First-principles data

strontium hafnate [#74] by DFT (r2SCAN) -> density ρ 7.62 g cm⁻³, energy relative to competing phases -46 meV atom⁻¹, cohesive energy of the solid 6.98 eV per atom; vs lab value: SrHfO3 (orthorhombic perovskite, Pnma): density = 7.6 g/cm³
CuRhS₄ [#14] by DFT (r2SCAN) -> density ρ 5.14 g cm⁻³, energy relative to competing phases 8 meV atom⁻¹, cohesive energy of the solid 3.92 eV per atom, density of states at the Fermi level 0.31 per eV per atom